We ran HSE06 on the (101) surface plane of Nb$_4$GaGe (space group #124) (film 8.0 angstroms in thickness) and found that its work function φ is 3.9 eV.
We ran r²SCAN+D3(BJ)-ATM on gamma-Ge3N4 (space group Fd-3m) and found that its calculated widest gap in the density of states around E$_F$ is 2.707 eV and its calculated occupied-unoccupied gap is 2.707 eV.
We ran r²SCAN+D4 on an ultrathin sheet of gallium(I) chloride (space group #12) (3-layer) and found that its direction-averaged hole mass m$_h$ (harmonic mean) is 0.114 m_0.
We ran PBEsol on neutral Pd on the La site in La$_2$IrPd$_3$Ga$_4$ (space group #115) (30-atom simulation cell) and found that its density of electronic states g(E) within roughly 0.4 eV on either side of the Fermi level is 0.559 states/eV per atom.